{"formula": "IrCo2RuSi4", "sg": "Pm", "xc": "DFT (PBEsol)", "theoretical band gap [eV]": 0.00}
{"formula": "Al8P7As", "sg": "Cm", "case": "ε_biax = +2% in the (010) plane, all other strains zero", "xc": "HSE06@PBE", "theoretical smallest direct gap [eV]": 1.197}
{"formula": "TaMoSe2Te2", "sg": "P-6m2", "case": "ε_biax = +3.6% in the (0001) plane, all other strains zero", "xc": "SCAN", "density of states within about 0.2 eV of the Fermi level [states/eV per atom]": 0.554}
{"formula": "Na3LiCr2O6", "sg": "C2/m", "xc": "DFT (r2SCAN)", "largest spin moment on one atom [μB]": 2.100}